Computed values

compound  space group  system  experiment  functional  remark  result
Pb2CdSnS4  R3m  -  -  DFT-PBEsol  -  density 6.800 g/cm³; mean distance to the nearest neighbour 2.842 Å; lattice constant a 4.065 Å; lattice constant c 39.62 Å; mean distance from the S site to its 6 nearest neighbours 2.871 Å
K$_{2}$RbScI$_{6}$  R3  -  -  DFT-PBEsol  -  density 3.541 g/cm³; mean distance to the nearest neighbour 3.060 Å; lattice constant a 8.516 Å; lattice constant c 21.73 Å; mean distance from the Sc site to its 6 nearest neighbours 2.877 Å
La2N  P4/mmm  -  -  DFT-PBEsol  -  density 6.967 g/cm³; mean distance to the nearest neighbour 2.556 Å; lattice constant a 3.715 Å; lattice constant c 5.040 Å; mean distance from the N site to its 6 nearest neighbours 2.591 Å
ordered Rb$_{2}$Se$_{0.5}$Te$_{0.5}$  P4/mmm  -  -  DFT-r2SCAN  -  density 3.180 g/cm³; mean distance to the nearest neighbour 3.557 Å; lattice constant a 5.862 Å; lattice constant c 8.336 Å; mean distance from the Rb site to its 10 nearest neighbours 3.930 Å
Y4Ti4Ga3Ge  I4mm  -  -  DFT-PBEsol  -  density 5.518 g/cm³; mean distance to the nearest neighbour 2.810 Å; lattice constant a 5.718 Å; lattice constant c 15.26 Å; mean distance from the Ga site to its 9 nearest neighbours 2.884 Å
GaAs  P4/nmm  -  GaAs (zincblende, F-43m): density = 5.316 g/cm³ (300 K)  rVV10  -  density 5.395 g/cm³; mean distance to the nearest neighbour 2.639 Å; lattice constant a 4.252 Å; lattice constant c 4.924 Å; mean distance from the Ga site to its 4 nearest neighbours 2.639 Å
Li$_{2}$TiF$_{6}$  P-31m  -  a = 4.88, c = 4.55 Å (Li2ZrF6 type, high-pressure phase)  DFT-r2SCAN  -  density 3.249 g/cm³; mean distance to the nearest neighbour 1.909 Å; lattice constant a 4.841 Å; lattice constant c 4.425 Å; mean distance from the Ti site to its 6 nearest neighbours 1.884 Å
AuCd$_{2}$GaO$_{4}$  I-42m  -  -  DFT-r2SCAN  -  density 7.718 g/cm³; mean distance to the nearest neighbour 2.001 Å; lattice constant a 5.163 Å; lattice constant c 8.969 Å; mean distance from the Au site to its 4 nearest neighbours 2.388 Å
Mn$_{3}$Co  Pm-3m  -  -  DFT-r2SCAN  doubtful: a missing or small moment may come from starting with too little spin, or none  density 9.053 g/cm³; mean distance to the nearest neighbour 2.439 Å; mean distance from the Co site to its 12 nearest neighbours 2.439 Å
ordered Mg$_{2}$Zn$_{0.5}$Hg$_{1.5}$La  Amm2  -  -  DFT-PBEsol  -  density 7.180 g/cm³; mean distance to the nearest neighbour 2.875 Å; lattice constant a 6.213 Å; lattice constant b 6.219 Å; lattice constant c 12.48 Å; mean distance from Zn to its 5 nearest neighbours 2.754 Å
Fr$_{2}$NaGaF$_{6}$  Fm-3m  -  -  DFT-HSE06  -  density 6.136 g/cm³; mean distance to the nearest neighbour 2.232 Å; lattice constant a 8.907 Å; mean distance from the Ga site to its 6 nearest neighbours 1.924 Å
MgPtPdGa  Pmmm  -  -  DFT-r2SCAN  -  density 10.99 g/cm³; mean distance to the nearest neighbour 2.696 Å; lattice constant a 3.534 Å; lattice constant b 4.073 Å; lattice constant c 4.151 Å; mean distance from the Ga site to its 12 nearest neighbours 2.777 Å
Ca$_{4}$Nb$_{2}$O$_{9}$  P6$_{3}$/m  -  -  DFT-r2SCAN  -  density 3.916 g/cm³; mean distance to the nearest neighbour 2.050 Å; lattice constant a 5.654 Å; lattice constant c 15.02 Å; mean distance from the Ca site to its first shell of neighbours 2.559 Å
cubic Mg$_{2}$Si  -  +1.2% [001] uniaxial strain  unstrained Mg2Si (Fm-3m): density = 2 g/cm³ (300 K, X-ray)  DFT-HSE06  -  density 1.985 g/cm³; mean distance to the nearest neighbour 2.752 Å; shortest distance from Mg to its first shell of neighbours 2.752 Å; longest distance from Mg to its first shell of neighbours 2.752 Å; mean transverse strain -0.184 %
K2InBiIBr5  P1  -  -  DFT-HSE06  -  density 3.737 g/cm³; mean distance to the nearest neighbour 3.014 Å; lattice constant a 8.042 Å; lattice constant b 8.186 Å; lattice constant c 8.470 Å; mean distance from Br to its 4 nearest neighbours 3.230 Å
NiInGe  F-43m  -  -  DFT-r2SCAN  -  density 7.843 g/cm³; mean distance to the nearest neighbour 2.567 Å; lattice constant a 5.929 Å; mean distance from the In site to its 4 nearest neighbours 2.567 Å
ordered YNi$_{4}$Sn$_{0.5}$Ge$_{0.5}$  Immm  -  -  DFT-r2SCAN  -  density 8.076 g/cm³; mean distance to the nearest neighbour 2.481 Å; lattice constant a 4.988 Å; lattice constant b 8.082 Å; lattice constant c 8.556 Å; mean distance from Sn to its 8 nearest neighbours 2.545 Å
ordered Cd$_{0.25}$Zn$_{0.75}$S$_{0.75}$Se$_{0.25}$  R3m  -  -  DFT-r2SCAN  -  density 4.620 g/cm³; mean distance to the nearest neighbour 2.374 Å; lattice constant a 3.935 Å; lattice constant c 38.90 Å; mean distance from the Zn site to its 4 nearest neighbours 2.391 Å
LaPtP  P6$_{3}$/mmc  -  -  DFT-r2SCAN  -  density 9.518 g/cm³; mean distance to the nearest neighbour 2.690 Å; lattice constant a 4.225 Å; lattice constant c 8.238 Å; mean distance from the P site to its 3 nearest neighbours 2.439 Å
ordered Ga$_{0.75}$Al$_{0.25}$Sb  P-4m2  -  -  DFT-r2SCAN  -  density 5.178 g/cm³; mean distance to the nearest neighbour 2.659 Å; lattice constant a 4.350 Å; lattice constant c 12.26 Å; mean distance from the Sb site to its 4 nearest neighbours 2.660 Å
MgTaAu$_{2}$  P4/mmm  -  -  DFT-r2SCAN  -  density 14.34 g/cm³; mean distance to the nearest neighbour 2.862 Å; lattice constant a 3.000 Å; lattice constant c 7.711 Å; mean distance from the Au site to its 12 nearest neighbours 2.911 Å
ordered Hf$_{0.75}$Zr$_{0.25}$Se$_{2}$  P2/m  -  -  DFT-HSE06  -  density 6.928 g/cm³; mean distance to the nearest neighbour 2.625 Å; lattice constant a 6.589 Å; lattice constant b 3.804 Å; lattice constant c 12.03 Å; β of the conventional cell 90.01 °
K2Te5  C2/m  -  -  DFT-r2SCAN  -  density 4.473 g/cm³; mean distance to the nearest neighbour 3.068 Å; lattice constant a 11.23 Å; lattice constant b 9.070 Å; lattice constant c 5.817 Å; β of the conventional cell 116.2 °
W$_{4}$AuSnC$_{2}$  P-6m2  -  -  DFT-r2SCAN  -  density 15.52 g/cm³; mean distance to the nearest neighbour 2.315 Å; lattice constant a 3.144 Å; lattice constant c 13.43 Å; mean distance from the W site to its 3 nearest neighbours 2.120 Å